* HF2⁻-induced splitting of Si(OH)3-OSiH3 (SiO2 model cluster) at its Si–O bond under aqueous conditions, no further explicit waters, etchant at 1 mol/L, associative path: ωB97M-V/C-PCM//B3LYP-D4 (remark: this method missed its lab check; with so few waters the separated reactants lie too high, so the etchant seems too reactive) Gibbs energy of activation at 25 °C taken as the largest increase from the reactants or any preceding minimum 38.4 kJ mol⁻¹, common logarithm of the transition-state theory (TST) rate per bond per second in 1 molar etchant at 25 °C 6.1
* aqueous cleavage of the Si-O bond of SiF2-O in the ring SiF2O(SiH2O)4 (a cluster model of SiO2) by H3PO4, 3 added explicit waters, c(etchant) = 1 mol/L, along the associative path: LC-ωPBE-D3(BJ)/SMD//B3LYP-D4 (remark: this method missed its lab check) Gibbs energy of activation at 25 °C taken as the largest increase from the reactants or any preceding minimum 47.5 kJ mol⁻¹, common logarithm of the transition-state theory (TST) rate per bond per second in 1 molar etchant at 25 °C 4.5
* P–O bond cleavage in PO(OH)2-OSi(OH)3 (a cluster model of phosphosilicate glass) by OH⁻ in aqueous solution, direct reaction in 1 M etchant without forming an adduct, 3 extra explicit solvent waters: ωB97M-V/SMD//B3LYP-D4 (remark: this method missed its lab check) Gibbs energy of activation at 25 °C taken as the largest increase from the reactants or any preceding minimum 125.9 kJ mol⁻¹, common logarithm of the transition-state theory (TST) rate per bond per second in 1 molar etchant at 25 °C -9.3, dilute-limit log k at 25 °C (k = second-order Eyring rate constant per bond in M⁻¹ s⁻¹) 7.3
* aqueous cleavage of the Si-O bond of Si(CH3)3-OSi(OH)3 (a cluster model of a silylated oxide or low-k film) by water, adduct-free direct route in pure H₂O, 3 explicit waters in addition to the reactants: r2SCAN-D4/SMD//B3LYP-D4 (remark: this method missed its lab check) Gibbs energy of activation at 25 °C taken as the largest increase from the reactants or any preceding minimum 146.2 kJ mol⁻¹, log10 of the reaction rate per bond in 1/s from the Eyring equation for pure water at 25 °C -12.8
* the aqueous cleavage of the Ge-O bond of GeH2(GeH3)-OH (a cluster model of germanium) by HF, 3 further explicit waters, etchant at 1 mol/L, associative path: LC-ωPBE-D3(BJ)/SMD//B3LYP-D4 (remark: this method missed its lab check) Gibbs energy of activation at 25 °C taken as the largest increase from the reactants or any preceding minimum 64.0 kJ mol⁻¹, common logarithm of the transition-state theory (TST) rate per bond per second in 1 molar etchant at 25 °C 1.6
* the aqueous cleavage of the Si-N bond of Si(NH2)2(OH)-NHSiH3 (a cluster model of silicon nitride) by water (helped by acetic acid), 3 further explicit waters, etchant at 1 mol/L, an alternative to the lowest path found, associative path: PBE0-D3(BJ)/SMD//B3LYP-D4 (remark: this method missed its lab check; ωB97M-V's Si-N barriers are far below those from measured etch rates) Gibbs energy of activation at 25 °C taken as the largest increase from the reactants or any preceding minimum 59.5 kJ mol⁻¹
* oxidation of the Ge–Si bond in the SiGe cluster model Ge(SiH3)3-SiH3 by HO2⁻ in water, extra explicit H2O: 3, etchant: 1 mol/L, reaction type: multistep oxidation: PBE0-D3(BJ)/SMD//B3LYP-D4 (remark: this method missed its lab check; the vibrations don't confirm a saddle; a lower path may exist; ωB97M-V's barriers for Ge and SiGe are far above those from measured etch rates) Gibbs energy of activation at 25 °C taken as the largest increase from the reactants or any preceding minimum 37.6 kJ mol⁻¹, common logarithm of the transition-state theory (TST) rate per bond per second in 1 molar etchant at 25 °C 6.2
* the aqueous cleavage of the Si-O bond of Si(OSiH3)2(OH)-OSiH3 (a cluster model of SiO2) by water (helped by F⁻), 3 further explicit waters, etchant at 1 mol/L, an alternative to the lowest path found, associative path: ωB97M-V/SMD//B3LYP-D4 (remark: this method missed its lab check) Gibbs energy of activation at 25 °C taken as the largest increase from the reactants or any preceding minimum 76.0 kJ mol⁻¹
* reaction of the F⁻ anion with Si(CH3)(NH2)2–NHSiH3 (model compound for SiCN) that cleaves the Si–N linkage in water, 3 added explicit waters, c(etchant) = 1 mol/L, along the associative path: LC-ωPBE-D3(BJ)/SMD//B3LYP-D4 (remark: this method missed its lab check; ωB97M-V's Si-N barriers are far below those from measured etch rates) Gibbs energy of activation at 25 °C taken as the largest increase from the reactants or any preceding minimum 94.3 kJ mol⁻¹, common logarithm of the transition-state theory (TST) rate per bond per second in 1 molar etchant at 25 °C -3.7
* reaction of the silicon oxynitride model cluster Si(NH2)3-OSiH3 with HF and H3O⁺ in water to break the Si–O bond, 3 additional explicit water molecules, 1 M preassociated etchant, associative pathway: ωB97M-V/C-PCM//B3LYP-D4 (remark: this method missed its lab check; probably overstates the barrier, as another protonated group would leave first) Gibbs free energy of activation ΔG‡ at 25 °C for the greatest climb from the reactants or any previously reached minimum (whether or not on the path) 102.7 kJ mol⁻¹, log10 of the Eyring rate constant per bond (s⁻¹) at 25 °C and 1 M preassociated etchant -5.2
* OH⁻-induced splitting of B(OH)2-OB(OH)2 (B2O3 model cluster) at its B–O bond under aqueous conditions, 3 added explicit waters, c(etchant) = 1 mol/L, along the associative path: DLPNO-CCSD(T)/CBS//B3LYP-D4 plus ωB97M-V/SMD solvation (remark: this method missed its lab check) Gibbs energy of activation at 25 °C taken as the largest increase from the reactants or any preceding minimum 46.3 kJ mol⁻¹, common logarithm of the transition-state theory (TST) rate per bond per second in 1 molar etchant at 25 °C 4.7
* the aqueous oxidation of the Si-Si bond of SiH2(OH)-Si(SiH3)(GeH3)2 (a cluster model of SiGe) by HO2⁻, 3 further explicit waters, etchant at 1 mol/L, multistep oxidation: PBE0-D3(BJ)/SMD//B3LYP-D4 (remark: this method missed its lab check) Gibbs energy of activation at 25 °C taken as the largest increase from the reactants or any preceding minimum 36.2 kJ mol⁻¹, common logarithm of the transition-state theory (TST) rate per bond per second in 1 molar etchant at 25 °C 6.4
* hydrolytic Si–O bond scission in water for the SiH2(OH)–OSiH3 cluster model of hydrogen silsesquioxane (HSQ), neat H₂O, 3 added explicit H₂O, associative route other than the lowest-lying one located: r2SCAN-D4/SMD//B3LYP-D4 (remark: this method missed its lab check; the vibrations don't confirm a saddle) Gibbs energy of activation at 25 °C taken as the largest increase from the reactants or any preceding minimum 70.2 kJ mol⁻¹
* Si-Si scission by HF(aq) (Si model cluster: Si(SiH3)F2-SiH3), with 6 extra explicit water molecules and 1 M etchant, via an associative route other than the lowest route identified: PBE0-D3(BJ)/SMD//B3LYP-D4 (remark: this method missed its lab check) Gibbs energy of activation at 25 °C taken as the largest increase from the reactants or any preceding minimum 84.4 kJ mol⁻¹
* breaking of the Ge–Cl bond in Ge(OH)3-Cl by aqueous OH⁻, 3 added explicit waters, c(etchant) = 1 mol/L, along the associative path: r2SCAN-D4/SMD//B3LYP-D4 (remark: this method missed its lab check) Gibbs energy of activation at 25 °C taken as the largest increase from the reactants or any preceding minimum 30.2 kJ mol⁻¹, common logarithm of the transition-state theory (TST) rate per bond per second in 1 molar etchant at 25 °C 7.5
* the aqueous cleavage of the Si-N bond of Si(NH2)2F-NH2 (a cluster model of silicon nitride) by HF2⁻, 3 further explicit waters, etchant at 1 mol/L, an alternative to the lowest path found, associative path: ωB97M-V/C-PCM//B3LYP-D4 (remark: this method missed its lab check; ωB97M-V's Si-N barriers are far below those from measured etch rates) Gibbs energy of activation at 25 °C taken as the largest increase from the reactants or any preceding minimum 62.1 kJ mol⁻¹
* silicon nitride wet-etch step in which aqueous HF with H3PO4 breaks the Si-N bond of the model cluster Si(NH2)3-NHSiH3, 1 M pre-complexed etchant, +3 explicit H2O, associative route, alternative to the lowest route found: ωB97M-V/C-PCM//B3LYP-D4 (remark: this method missed its lab check; the vibrations don't confirm a saddle; ωB97M-V's Si-N barriers are far below those from measured etch rates) Gibbs energy of activation at 25 °C taken as the largest increase from the reactants or any preceding minimum 112.4 kJ mol⁻¹
* SiH3–GeH3 + H2O (aqueous Si–Ge cleavage, SiGe cluster model), neat H₂O, 3 added explicit H₂O, associative route other than the lowest-lying one located: ωB97M-V/SMD//B3LYP-D4 (remark: this method missed its lab check; rough, as a constrained structure stands in for a saddle; ωB97M-V's barriers for Ge and SiGe are far above those from measured etch rates) Gibbs energy of activation at 25 °C taken as the largest increase from the reactants or any preceding minimum 118.5 kJ mol⁻¹
* the aqueous cleavage of the Si-O bond of SiF3-OSi(OH)F2 (a cluster model of SiO2) by H3PO4, 3 further explicit waters, etchant at 1 mol/L, associative path: r2SCAN-D4/SMD//B3LYP-D4 (remark: this method missed its lab check) Gibbs energy of activation at 25 °C taken as the largest increase from the reactants or any preceding minimum 49.6 kJ mol⁻¹, common logarithm of the transition-state theory (TST) rate per bond per second in 1 molar etchant at 25 °C 4.1
* reaction of the F⁻ anion with Sn(OH)2F–OSn(OH)3 (model compound for SnO2) that cleaves the Sn–O linkage in water, with 3 extra explicit water molecules and 1 M etchant, route where the new group first attaches to the metal: LC-ωPBE-D3(BJ)/SMD//B3LYP-D4 (remark: this method missed its lab check; the metal has fewer neighbors than in many solids, so may react far more easily than its film; the metal may hold too few waters; ωB97M-V's barriers on metals are below measured ones; forms with a further bridge, which can be much lower, were left out) Gibbs energy of activation at 25 °C taken as the largest increase from the reactants or any preceding minimum 54.7 kJ mol⁻¹, common logarithm of the transition-state theory (TST) rate per bond per second in 1 molar etchant at 25 °C 3.2
* the aqueous cleavage of the Si-O bond of SiF3-OGe(OH)3 (a cluster model of SiGe's oxide) by HF2⁻, 3 further explicit waters, etchant at 1 mol/L, associative path: ωB97M-V/C-PCM//B3LYP-D4 (remark: this method missed its lab check) Gibbs energy of activation at 25 °C taken as the largest increase from the reactants or any preceding minimum 26.8 kJ mol⁻¹, common logarithm of the transition-state theory (TST) rate per bond per second in 1 molar etchant at 25 °C 8.1
* aqueous cleavage of the Hf-O bond of Hf(OH)3-OY(OH)2(H2O) (a cluster model of doped or mixed HfO2) by HF2⁻, with 3 extra explicit water molecules and 1 M etchant, route where the new group first attaches to the metal: LC-ωPBE-D3(BJ)/SMD//B3LYP-D4 (remark: this method missed its lab check; rough, as its top isn't a saddle; the metal has fewer neighbors than in many solids, so may react far more easily than its film; the metal may hold too few waters; ωB97M-V's barriers on metals are below measured ones; forms with a further bridge, which can be much lower, were left out) Gibbs energy of activation at 25 °C taken as the largest increase from the reactants or any preceding minimum 51.6 kJ mol⁻¹, common logarithm of the transition-state theory (TST) rate per bond per second in 1 molar etchant at 25 °C 3.7
* the aqueous oxidation of the Si-Sb bond of SiH2(OH)-SbH2 (a cluster model of antimony-doped silicon) by HO2⁻, 3 further explicit waters, etchant at 1 mol/L, multistep oxidation: DLPNO-CCSD(T)/CBS//B3LYP-D4 plus ωB97M-V/SMD solvation (remark: this method missed its lab check) Gibbs energy of activation at 25 °C taken as the largest increase from the reactants or any preceding minimum 36.6 kJ mol⁻¹, common logarithm of the transition-state theory (TST) rate per bond per second in 1 molar etchant at 25 °C 6.4
* the aqueous cleavage of the Si-N bond of Si(NH2)3-N(CH3)SiH3 (a cluster model of SiCN) by HF, 3 further explicit waters, etchant at 1 mol/L, associative path: ωB97M-V/SMD//B3LYP-D4 (remark: this method missed its lab check; probably overstates the barrier, as another protonated group would leave first; ωB97M-V's Si-N barriers are far below those from measured etch rates) Gibbs energy of activation at 25 °C taken as the largest increase from the reactants or any preceding minimum 46.3 kJ mol⁻¹, common logarithm of the transition-state theory (TST) rate per bond per second in 1 molar etchant at 25 °C 4.7
* reaction of the F⁻ anion with Sn(OH)3–OSn(OH)3 (model compound for SnO2) that cleaves the Sn–O linkage in water, 4 additional explicit waters, etchant concentration 1 mol L⁻¹, via initial coordination of the entering ligand to the metal, not the lowest route located: ωB97M-V/SMD//B3LYP-D4 (remark: this method missed its lab check; the metal has fewer neighbors than in many solids, so may react far more easily than its film; the metal may hold too few waters; ωB97M-V's barriers on metals are below measured ones; forms with a further bridge, which can be much lower, were left out) Gibbs energy of activation at 25 °C taken as the largest increase from the reactants or any preceding minimum 54.2 kJ mol⁻¹
* oxidation of the Ge–Ge bond in the germanium cluster model GeHF2–GeH3 by peracetic acid in aqueous solution, extra explicit H2O: 3, etchant: 1 mol/L, reaction type: multistep oxidation: ωB97M-V/SMD//B3LYP-D4 (remark: this method missed its lab check; ωB97M-V's barriers for Ge and SiGe are far above those from measured etch rates) Gibbs energy of activation at 25 °C taken as the largest increase from the reactants or any preceding minimum 115.6 kJ mol⁻¹, common logarithm of the transition-state theory (TST) rate per bond per second in 1 molar etchant at 25 °C -7.5, dilute-limit log k at 25 °C (k = second-order Eyring rate constant per bond in M⁻¹ s⁻¹) -7.5
* the aqueous cleavage of the Si-O bond of Si(OH)3-OAl(OH)2(H2O) (a cluster model of a silicate of Al) by HF, 3 further explicit waters, etchant at 1 mol/L, associative path: PBE0-D3(BJ)/SMD//B3LYP-D4 (remark: this method missed its lab check; the metal has fewer neighbors than in many solids, so may react far more easily than its film; the metal may hold too few waters; forms with a further bridge, which can be much lower, were left out) Gibbs energy of activation at 25 °C taken as the largest increase from the reactants or any preceding minimum 63.4 kJ mol⁻¹, common logarithm of the transition-state theory (TST) rate per bond per second in 1 molar etchant at 25 °C 1.7
* aqueous cleavage of the Si-O bond of Si(OH)F2-OSiH3 (a cluster model of SiO2) by water (helped by NH4⁺), with 3 extra explicit water molecules and 1 M etchant, via an associative route other than the lowest route identified: ωB97M-V/C-PCM//B3LYP-D4 (remark: this method missed its lab check) Gibbs energy of activation at 25 °C taken as the largest increase from the reactants or any preceding minimum 59.3 kJ mol⁻¹
* the aqueous cleavage of the Si-N bond of Si(NH2)3-NHSiH3 (a cluster model of silicon nitride) by water (helped by NH3), 3 further explicit waters, etchant at 1 mol/L, associative path: PBE0-D3(BJ)/SMD//B3LYP-D4 (remark: this method missed its lab check; ωB97M-V's Si-N barriers are far below those from measured etch rates) Gibbs energy of activation at 25 °C taken as the largest increase from the reactants or any preceding minimum 57.1 kJ mol⁻¹, common logarithm of the transition-state theory (TST) rate per bond per second in 1 molar etchant at 25 °C 2.8
* the aqueous cleavage of the Ge-Sn bond of GeF3-SnH3 (a cluster model of GeSn) by OH⁻, 3 further explicit waters, etchant at 1 mol/L, associative path: ωB97M-V/C-PCM//B3LYP-D4 (remark: this method missed its lab check) Gibbs energy of activation at 25 °C taken as the largest increase from the reactants or any preceding minimum 99.3 kJ mol⁻¹, common logarithm of the transition-state theory (TST) rate per bond per second in 1 molar etchant at 25 °C -4.6
* the aqueous cleavage of the Si-N bond of Si(NH2)2F-NHSiH3 (a cluster model of silicon nitride) by water (helped by F⁻), 3 further explicit waters, etchant at 1 mol/L, an alternative to the lowest path found, associative path: ωB97M-V/C-PCM//B3LYP-D4 (remark: this method missed its lab check; ωB97M-V's Si-N barriers are far below those from measured etch rates) Gibbs energy of activation at 25 °C taken as the largest increase from the reactants or any preceding minimum 76.4 kJ mol⁻¹
* the aqueous cleavage of the Si-B bond of SiH2(OH)-BH3⁻ (a cluster model of boron-doped silicon) by OH⁻, 3 further explicit waters, etchant at 1 mol/L, direct path with no adduct: LC-ωPBE-D3(BJ)/SMD//B3LYP-D4 (remark: this method missed its lab check; continuum solvation is poor at so high a charge) Gibbs energy of activation at 25 °C taken as the largest increase from the reactants or any preceding minimum 160.0 kJ mol⁻¹, common logarithm of the transition-state theory (TST) rate per bond per second in 1 molar etchant at 25 °C -15.2